{"formula": "reaction Mo((CH3)3CN)2(N(CH3)2)2* + O* → Mo(CH3C(CH2)(CH3)N)((CH3)3CN)(N(CH3)2)2* + OH* on Mo(110) precovered with 4.6 O per nm²", "case": "1.75 nm² cell", "xc": "optB88-vdW//rev-vdW-DF2", "remark": "the same calculation in rev-vdW-DF2 missed its lab check on clean surfaces' barriers; the clean surface's cell may differ in width", "ΔΔE_TS (covered − clean, each vs. gas phase) [eV]": 1.10}
{"formula": "HCOOH* → HCOO* + H* on ethylbenzene-precovered Ru(0001) (1.3 molecules/nm²)", "case": "1.59 nm² cell, PhEt: ethylbenzene", "xc": "r²SCAN+rVV10//rev-vdW-DF2", "remark": "the same calculation in rev-vdW-DF2 missed its lab check on clean surfaces' barriers; the clean surface's cell may differ in width", "ΔΔE_TS (covered − clean, each vs. gas phase) [eV]": 0.01}